First-principles data

PdVSe4 (P-3m1) / DFT-PBEsol / enthalpy of formation -0.5 eV per atom
gamma-GaSe (R3m) / r2SCAN+rVV10 / enthalpy of formation -0.7 eV per atom; vs experiment: GaSe (phase not stated): formation enthalpy = -161.2 kJ/mol
GaRhF6 (P-421m) / DFT-r2SCAN / enthalpy of formation -2.3 eV per atom
CdAl2SnAs4 (I-42m, no. 121) / r2SCAN+rVV10 / enthalpy of formation -0.4 eV per atom